RbKBa2P2 (P-4m2) (1 + 1 superlattice) was studied in TASK (remark: doubtful), where its electron effective mass equals 1.24 m_0. cubic barium zirconate (Pm-3m) was studied in r2SCAN meta-GGA, where its electron effective mass equals 0.51 m_0. Within r2SCAN meta-GGA, AgCuZrS3 (Cmcm) (remark: doubtful) is found to have an electron effective mass of 0.55 m_0. Mg2SnGeO6 (C2/m) (superlattice with 1/1 periodicity) was studied in DFT-LDA, where its electron effective mass equals 0.27 m_0. Na2SrSeS (P-3m1) (superlattice with 2/2 periodicity) was studied in SOGGA, where its electron effective mass equals 0.24 m_0. V2CoIrNi2Si6 (Pc) (superlattice with 2/2 periodicity) was studied in r2SCAN+rVV10 (remark: doubtful), where its electron effective mass equals 3.59 m_0. Ti2Ru3Bi2 (R3m) was studied in GLLB-SC (remark: doubtful), where its electron effective mass equals 0.60 m_0. Ag2ScInS4 (I-4) (superlattice with 1/1 periodicity) was studied in DFT (PBEsol), where its electron effective mass equals 0.35 m_0. Zn2HfSnO6 (R3) (superlattice with 2/2 periodicity) was studied in mBJ, where its electron effective mass equals 0.43 m_0. CdI2-type nickel dioxide was studied in LDA+U, where its electron effective mass equals 0.68 m_0. Within DFT-LDA, Sc2InAlN4 (Pm) is found to have an electron effective mass of 0.26 m_0. Within GLLB-SC, Bi2Se2ICl (P3m1) (1 + 1 superlattice) is found to have an electron effective mass of 0.41 m_0.